Zr6NiSn2 in P-62m; r2SCAN; reflectance at a wavelength of 450 nm 44 %; reflectance at a wavelength of 550 nm 50 %; reflectance at a wavelength of 633 nm 51 %; reflectance at a wavelength of 650 nm 52 %
URu4B4 in #142; r2SCAN; reflectance at a wavelength of 450 nm 56 %; reflectance at a wavelength of 550 nm 56 %; reflectance at a wavelength of 633 nm 58 %; reflectance at a wavelength of 650 nm 58 %
Y2IrTe in #160; r2SCAN+rVV10; reflectance at a wavelength of 450 nm 40 %; reflectance at a wavelength of 550 nm 37 %; reflectance at a wavelength of 633 nm 38 %; reflectance at a wavelength of 650 nm 39 %
VW2Cr in #123; r2SCAN; reflectance at a wavelength of 450 nm 56 %; reflectance at a wavelength of 550 nm 56 %; reflectance at a wavelength of 633 nm 55 %; reflectance at a wavelength of 650 nm 55 %
La3Rh2Zn4 in C2/m; r2SCAN; reflectance at a wavelength of 450 nm 53 %; reflectance at a wavelength of 550 nm 52 %; reflectance at a wavelength of 633 nm 54 %; reflectance at a wavelength of 650 nm 56 %
Zr5Si3N in #193; r2SCAN; reflectance at a wavelength of 450 nm 48 %; reflectance at a wavelength of 550 nm 47 %; reflectance at a wavelength of 633 nm 48 %; reflectance at a wavelength of 650 nm 48 %
Ca3Pt9SiB2 in #164; r2SCAN; reflectance at a wavelength of 450 nm 52 %; reflectance at a wavelength of 550 nm 61 %; reflectance at a wavelength of 633 nm 56 %; reflectance at a wavelength of 650 nm 55 %
CaMgIn2 in #225; r2SCAN; reflectance at a wavelength of 450 nm 47 %; reflectance at a wavelength of 550 nm 74 %; reflectance at a wavelength of 633 nm 82 %; reflectance at a wavelength of 650 nm 82 %
Ni3Ga2Al in P4/mmm; r2SCAN; reflectance at a wavelength of 450 nm 44 %; reflectance at a wavelength of 550 nm 41 %; reflectance at a wavelength of 633 nm 35 %; reflectance at a wavelength of 650 nm 36 %
TiNb2Zn in #99; r2SCAN; reflectance at a wavelength of 450 nm 57 %; reflectance at a wavelength of 550 nm 56 %; reflectance at a wavelength of 633 nm 59 %; reflectance at a wavelength of 650 nm 60 %
VW2Ru9 in P4/mmm; r2SCAN; reflectance at a wavelength of 450 nm 66 %; reflectance at a wavelength of 550 nm 69 %; reflectance at a wavelength of 633 nm 66 %; reflectance at a wavelength of 650 nm 67 %
BaAu5Sn2 in #71; r2SCAN; reflectance at a wavelength of 450 nm 55 %; reflectance at a wavelength of 550 nm 61 %; reflectance at a wavelength of 633 nm 62 %; reflectance at a wavelength of 650 nm 61 %